Calculations on a Zn atom (bonded to 4 O at 1.94 to 2.03 Å) in amorphous In-Zn-O with In:Zn = 1:1 (pristine structure from quench run 6) with HSE06 on r2SCAN geometries (remark: such values missed their lab check; a learned potential made the glass) yield a quadrupole coupling C_Q of ⁶⁷Zn of 13.7 MHz.
Calculations on a surface O atom (bonded to 3 Zr, and to Zn of the adsorbate; 1.2 Å below the adsorbate-free surface's top heavy atom) beside intact adsorbed ZnEt2 on hydroxylated monoclinic ZrO2(-111), with 4.5 bridging OH per nm² (coverage 0.75 per nm²) with r2SCAN on r2SCAN+rVV10 geometries (remark: a bond of the surface opens) yield a Bader charge of O (ground state) of -1.33 e and a Bader charge of O (with the core hole, counting its charge) of -0.84 e.
With DFT-r2SCAN, we obtain for interstitial chlorine in amorphous indium gallium oxide (In:Ga = 2:1) (mean across sites, EF at CBM, reservoir ½Cl2) (remark: a learned potential made the glass; not checked against measurements) a formation energy (charge -1) of -0.39 eV.
Calculations on trivalent Si center back-bonded to two Si atoms and one O atom near the Si(001)/Al2O3 interface (0.6 Å into the Si from interface 1, the upper (001) face of Si against Al2O3, total charge 0, reaction: among the atoms of Si-H + HCl, a step that breaks Si-H and O-H and forms Si-Cl, Al-O and H-H) with HISS (remark: one path at one site in one model; a more direct path may be much lower; not checked against measurements) yield an energy of the transition state relative to the neutral passivated site alone and HCl in the gas of 1.43 eV.
With rev-vdW-DF2, we obtain for the reaction dmap* → CH3N(CH3)CH2C(CH3)O* + H* on Al-terminated NiAl(100) (dmap: 1-dimethylamino-2-propoxide) (remark: not checked against measurements) a reaction energy (each species adsorbed separately) of -0.30 eV.
With PBE0-D4//rev-vdW-DF2, we obtain for the Ti(C5H4-tBu)2Cl2 molecular crystal (P212121 molecular crystal, primitive cell of 4 formula units) (remark: the same calculation in rev-vdW-DF2 missed its lab check on differences between like compounds) a static sublimation energy (no vibrations) of 124.2 kJ/mol, a sublimation enthalpy at 298 K of 119.2 kJ/mol and a D4 dispersion part of the static sublimation energy of 117.7 kJ/mol.
With DFT-r2SCAN, we obtain for Br migration by the interstitial mechanism in TiSi (space group Pnma) (at rest Br takes a site of Si and pushes that atom out) (remark: not checked against measurements; the lowest interstitial has a host atom off its site, which may take a high barrier to reach; in the undisturbed crystal it would dissolve less, bind to vacancies more strongly and perhaps move faster; the small cell strains the interstitial, raising its energy; the small cell strains the saddle, raising its energy; reaching this path from the most stable site may cost more) a migration barrier for diffusion along [010] (without zero-point energy) of 1.50 eV and a migration barrier for diffusion along [010] (with zero-point energy) of 1.50 eV.
With RPBE//rev-vdW-DF2, we obtain for CH3CH2CH2CH2* dissociation to CH3CH2CH2CH* + H* at the (100) surface of iridium (remark: not checked against measurements) a reaction energy (each species adsorbed separately) of -0.46 eV.
With r2SCAN+rVV10, we obtain for the band of the skeletal bend at CH bonded to two C and Ru (mixed with the Ru-C stretch of C bonded to O and Ru; skeletal bend at Ru bonded to six C and O; the lower in wavenumber of 2 such; one mode per cell) at the reacting site after the step Ru(chd)(CO)3 → Ru(chd)(CO)2* + CO (chd = 1,3-cyclohexadiene) on α-cristobalite SiO2(101) slab bearing 4.9 single silanols (≡Si-OH) per square nanometer of surface (supercell cross-section 1.6 nm²) (remark: the product may have lower forms) a share of the named motion in the band of 28 %.
Calculations on titanium on the aluminum site complexed with zinc on the aluminum site (Ti_Al–Zn_Al) in wurtzite aluminum nitride (charge -1, spin 1/2, about Cs symmetry, nucleus: Al with 4 N at 1.84 to 1.90 Å, 3.12 Å from the atom with the most spin, mean of 2 alike) with PBEsol on HSE06 geometries yield a quadrupole coupling eQVzz/h of ²⁷Al of 3.18 MHz and a net spin on the atom (in its Voronoi cell) of 0.003 electrons.
With DFT-r2SCAN, we obtain for an In atom (bonded to 5 O; 3.36 Å from the defect) at an O vacancy with one H 4.2 Å away (charge -1; as H on metal; the missing O was bonded to 1 In and 3 Zn; the metals nearest to the vacant site are Ga at 1.5 Å, In at 1.8 Å, Zn at 2.5 Å, Zn at 2.6 Å and Zn at 3.3 Å) in amorphous In-Ga-Zn-O (In:Ga:Zn = 1:1:4) (remark: such values missed their lab check, which had only other elements; a learned potential made the glass; metals trap two of the electrons, and in HSE06 such forms are almost never as stable as charge +1) a quadrupole coupling C_Q of ¹¹⁵In of -161 MHz and a field-gradient asymmetry η of 0.78.
Calculations on fluorine on the oxygen site (F_O) in cubic yttrium oxide (space group Ia-3, No. 206) (μ_tot(q = +1) = 0 μB, μ_tot(q = 0) = 1 μB) with HISS (remark: the carrier changes its orbital on the way; from an extrapolated curve; such barriers missed their lab check, and real ones can be far lower) yield a classical capture barrier from the configuration-coordinate curves (electron capture at charge +1) of 0.11 eV and a Marcus capture barrier (electron capture at charge +1) of 0.11 eV.